First-principles data

gaseous NbOCl⁺ (doublet, cation of: chlorooxoniobium) was studied in ωB97X-D3(BJ), where its q_Hirshfeld(Nb) equals 1.27 e, its q_Hirshfeld(O) equals -0.24 e, its q_Hirshfeld(Cl) equals -0.03 e, its Hirshfeld spin population ρ_spin(Nb) equals 0.99, its Hirshfeld spin population ρ_spin(O) equals -0.02 and its Hirshfeld spin population ρ_spin(Cl) equals 0.04.

Within LAK, La2Ni2In (P4/mbm) (r2SCAN lattice parameters and atomic positions) is found to have a Fermi velocity averaged over the Fermi surface of 4.27 ×10⁵ m/s.

Within rev-vdW-DF2//r²SCAN+rVV10, the reaction SiCl2(g) → SiCl2* (addition to dangling bonds; the Si atom bridges the two sites) at two neighbouring atoms of a step's edge (bare C and bare C) on otherwise H-covered 4H-SiC(0001) with bilayer steps (2.62 nm² cell) (remark: not checked against measurements; one of the step's bonds has already formed; other bonds change too) is found to have an E_ads before reaction (negative = bound) of -2.32 eV.

Within r²SCAN + defect scattering theory, Ga at a substitutional site in Au (Fm-3m) is found to have a residual resistivity increase per at.% of defects, dilute limit of 2.11 μΩ cm per at.%.

a polar o-phase (Pca21) HfO2 (001) film with 6 layers of metal ions and vacuum on both sides (polar axis c, 1×2 cell, with 2 × (OH⁻ added on the positive face and H⁺ added on the negative face), doped with 1 Al for Hf and 1 F for O per 52 Å² cell, dopants in the outermost cation layer at the polarization's negative face) was studied in r²SCAN+rVV10 (remark: not checked against measurements), where its mean effective coordination number (ECoN) of Al equals 4.8, its average bond length around aluminum equals 1.873 Å, its mean Bader charge qB of aluminum equals 2.50 e, its mean number of cations bound to F equals 1, its average bond length around fluorine equals 1.940 Å and its mean Bader charge qB of fluorine equals -0.73 e.

an isolated atom of zirconium (unrestricted Kohn–Sham, lowest solution located) was studied in scalar-relativistic ωB97M-V, where its net number of unpaired spins equals 2.

Within optB88-vdW//rev-vdW-DF2, RhH(PF3)2* → RhH(PF3)* + PF3* over the Si-terminated (011) facet of RhSi (MnP-type structure, b < a < c) (remark: this method puts whole depositions too far uphill) is found to have an energy change of the surface reaction, each species adsorbed on its own of 0.28 eV.

monoclinic (P21/c) ZrO2 with Gd on 3.12% of the cation sites and F on 1.56% of the anion sites (stress-free, one quasi-random Zr31GdO63F cell) was studied in DFT-HSE06 (remark: not checked against measurements), where its smallest pseudocubic lattice constant equals 5.166 Å, its intermediate axis length of the pseudocubic unit cell equals 5.206 Å and its long-axis lattice parameter of the pseudocubic cell equals 5.336 Å.

GeCl4 adsorbed on amorphous Al2O3 with 7.2 OH per nm² (1.11 nm² cell) was studied in transition-state theory on optB88-vdW//r²SCAN+rVV10 (remark: not checked against measurements; includes a surface proton's move; one patch of a glass that a learned potential made; the slab has a lower form), where its activation energy of non-dissociative desorption at 250 °C (Arrhenius) equals 0.79 eV, its base-10 logarithm of the rate constant for desorption of the intact molecule in s⁻¹ at 150 °C equals 7.7, its base-10 logarithm of the rate constant for desorption of the intact molecule in s⁻¹ at 250 °C equals 9.5, its base-10 logarithm of the rate constant for desorption of the intact molecule in s⁻¹ at 350 °C equals 10.7 and its base-10 logarithm of the rate constant for desorption of the intact molecule in s⁻¹ at 450 °C equals 11.5.

An In atom (bonded to 7 O; 3.87 Å from the defect) at an O vacancy holding one H (charge -1; as H on metal; the missing O was bonded to 2 In and 1 Zn; nearest metals In at 2.0 Å, In at 2.1 Å, Zn at 2.4 Å, Ga at 2.8 Å and Ga at 2.9 Å) in a-InGaZnO4 was studied in LAK on r²SCAN geometries (remark: such values missed their lab check, which had only other elements; a learned potential made the glass; metals trap two of the electrons, and in HSE06 such forms are almost never as stable as charge +1), where its ¹¹⁵In quadrupolar coupling constant C_Q equals 267 MHz.

Shear displacement of 1/2[1-10] across the (111) slip plane in AuAl2 (Fm-3m) (interlayer distance across the slip plane: 1.74 Å) was studied in LDA on r²SCAN geometries (remark: not checked against measurements), where its γus (normal relaxation only) equals 1377 mJ/m².

polar orthorhombic (Pca21) ZrO2 with Er on 6.25% of the cation sites and compensating vacancies on 1.56% of the O sites ((001) film at +2% biaxial strain, one quasi-random Zr30Er2O63 cell, single domain, axis 1 the long one and 3 along the polarization as counted from fluorite) was studied in DFT (LDA) (remark: not checked against measurements), where its substrate-clamped piezoelectric constant d33,f in the out-of-plane direction equals -6.33 pm/V.